Computed values

Task: estimate the Boltzmann equation in r²SCAN+U result for Sr4HgMn2O9 [P321, no. 150] (temperature: 300) (remark: without scattering by spins).
Answer: isotropically averaged lattice contribution to the thermal conductivity at 300 K (DFT+U, r2SCAN functional) 2.09 W m-1 K-1, lattice thermal conductivity along the least conductive direction at 300 K (BTE, r2SCAN+U) 1.60 W m-1 K-1 and ratio of κph along the most conductive direction to that along the least conductive (300 K, Boltzmann equation, r²SCAN+U) 1.92

Q: What does r2SCAN give for NaCaGa4P4 [P-3m1, no. 164] (spin-orbit: if heavy)?
A: The ω_log (r2SCAN, with any SOC correction) is 19.2 meV, the defect-free London length λL calculated with r2SCAN, including the spin-orbit correction if any is 111 nm, the intrinsic coherence length ξ0 (r²SCAN, SOC-corrected where applicable) is 153 nm, the superconducting gap variation across the Fermi surface (r2SCAN, SOC-corrected where applicable) is 22 % and the r2SCAN λ⟨ω²⟩ with spin-orbit correction where applied is 268 meV².

Q: What does a photodiode's simulation (drift-diffusion, with HSE06's gap and AMSET on r²SCAN's bands) give for ordered Sb2Se0.75S2.25 [P-1, no. 2]?
A: The PD bandwidth is 7.02 GHz, the bandwidth × quantum efficiency is 7.02 GHz, the J_sat is 4621.2 A/cm² and the quantum efficiency η at λ = 430 nm is 100 %.

Task: estimate the r2SCAN result for NiB [Cmcm, no. 63].
Answer: √⟨v_F²⟩ 5.47 10⁵ m/s, a-axis plasma frequency 4.30 eV, plasma frequency for light polarized along b 5.14 eV and plasma energy along the c direction 5.72 eV

Q: What does r2SCAN give for ZnBeSi2N4 [I-4]?
A: The G-modulus is 151 GPa and the modulus of elasticity is 370 GPa.

Task: estimate the r2SCAN result for a LiLa2Mg3(10-14) slab [R-3m, no. 166].
Answer: surface formation energy 0.86 J/m2

Task: estimate the r²SCAN+rVV10 result for CsRb2Ag2GaSeS3 [P2_1/c, no. 14].
Answer: G-modulus 6 GPa and modulus of elasticity 16 GPa

Task: estimate the r²SCAN, Reuss's bound at 300 K result for zinc-blende CdS [F-43m].
Answer: r2SCAN-calculated K_Reuss at 300 K 59.4 GPa
As measured, CdS (wurtzite, P63mc) has a bulk modulus of 62.7 GPa.

Q: What does r2SCAN give for a wadeite-type Tl2TiSi3O9(10-10) slab?
A: The surface formation energy is 0.91 J/m2.

Task: estimate the Boltzmann equation in PET-OMat, on a structure that the potential relaxed and DFT didn't result for Mg3NiO4 [Pm-3m] (temperature: 300).
Answer: average lattice thermal conductivity at 300 K from the Boltzmann transport equation with a machine-learned potential 26.98 W m-1 K-1, lattice thermal conductivity (LTC) along the highest-LTC direction, MLFF-based BTE, 300 K 26.98 W m-1 K-1, lattice contribution to the thermal conductivity at 300 K, minimized over direction (Boltzmann equation, ML interatomic potential) 26.98 W m-1 K-1, highest-to-lowest directional ratio of lattice thermal conductivity κl at 300 K obtained by solving the BTE with a machine learning potential (MLP) 1.00, MLIP-BTE average κ_lat at 300 K with no isotope scattering 28.18 W m-1 K-1 and MLIP-BTE average phonon linewidth normalized by frequency at 300 K 1.20 %

Q: What does HSE06 give for CsTl4Al5Ge5O20 [P-4]?
A: The low-frequency dielectric constant is 11.3.

Task: estimate the r2SCAN result for V2GaC [P6_3/mmc, no. 194].
Answer: G-modulus 133 GPa and modulus of elasticity 322 GPa

Task: estimate the r2SCAN result for ordered AlSb0.25As0.75 [Pmn2_1, no. 31].
Answer: high-frequency dielectric constant ε∞ (r2SCAN) 8.78

Q: What does HSE06, with r²SCAN's spin-orbit correction give for Cd2(CN2)S [P-4m2] (wavelength: 248, thickness: 2000, diameter: 50, bias: 3, gap: HSE06, bands: semilocal)?
A: The calculated photodiode Eg is 2.65 eV.

Q: What does r2SCAN give for Cu3Al13O26H10 [R-3m, no. 166]?
A: The low-frequency dielectric constant is 31.7.

Q: What does r2SCAN give for the (301) surface of FePtSb6 [Pn-3] (no spin)?
A: The surface formation energy is 0.98 J/m2.

Task: estimate the r²SCAN+U result for Zn10Ni3O16 [Cmce, no. 64].
Answer: total magnetic moment per atom 0.01 μB/atom

Task: estimate the r²SCAN+rVV10 result for Cs2SnSbF [R3m, no. 160].
Answer: V/N 35.0 Å3/atom

Task: estimate the r2SCAN result for P4Se3 [R3m].
Answer: G-modulus 4 GPa and modulus of elasticity 9 GPa

Q: What does r2SCAN give for SmEr9Bi2Pt2Sn7Ge3O42 [P-3m1, no. 164]?
A: The compression modulus is 198 GPa.

Q: What does r²SCAN+rVV10 give for CsKSb [Pnma, no. 62]?
A: The calculated smallest valence-to-conduction band separation at the same k-point is 0.57 eV.

Task: estimate the r2SCAN result for CoNiBe6 [Fm-3m, no. 225].
Answer: ρ_calc 4.27 g/cm^3, energy relative to competing phases 51 meV per atom, atomisation energy per atom 4.23 eV atom⁻¹ and D(EF) 0.39 per eV per atom

Q: What does PBEsol give for SrCo2Al9 [P6/mmm, no. 191]?
A: The resistivity of a square wire of width 8 nm at 300 K is 25.9 μΩ·cm.

Task: estimate the r²SCAN's bands fitted to HSE06's (with spin-orbit coupling) result for NbTe3I [C2/c, no. 15] (temperature: 600, bands: hse06, doping: 19).
Answer: band gap (+) or band overlap (−) of the band structure used, in HSE06 with SOC 0.97 eV

Task: estimate the r²SCANh result for Ni5MnTi2O12 [P1, no. 1].
Answer: calculated bandgap 1.99 eV

Q: What does a photodiode's simulation (drift-diffusion from r²SCAN and HSE06, with an input set by hand) give for Bi12GeO20 [I-4, no. 82] (wavelength: 248, thickness: 2000, diameter: 50, bias: 3, gap: HSE06, bands: semilocal, permittivity: 40) (remark: with an input set by hand; without piezoelectric scattering)?
A: The PD bandwidth is 0.14 GHz, the bandwidth × quantum efficiency is 0.14 GHz and the J_sat is 32.5 A/cm².

Task: estimate the r2SCAN result for MgHf2CoNi2Sb3 [Pnma].
Answer: compression modulus 105 GPa

Task: estimate the r²SCAN+U+rVV10 result for WCl3 [P6_3/mcm, no. 193].
Answer: formation energy from the elements -1.05 eV atom⁻¹

Q: What does r²SCAN+rVV10 give for W5Mo [Cmmm, no. 65]?
A: The calculated bandgap is 0.00 eV.

Task: estimate the r2SCAN result for BeGa4S7 [C2, no. 5].
Answer: ρ_calc 3.49 g/cm^3, energy relative to competing phases 3 meV per atom and atomisation energy per atom 3.87 eV atom⁻¹

Task: estimate the r²SCAN+rVV10 result for In3TaSe4 [I-43m, no. 217].
Answer: total magnetic moment per atom 0.00 μB/atom

Task: estimate the HSEsol, of the electrons alone, at long wavelengths result for TlAu2ScCl6 [C2/m].
Answer: linear birefringence 0.192 and index of refraction 1.757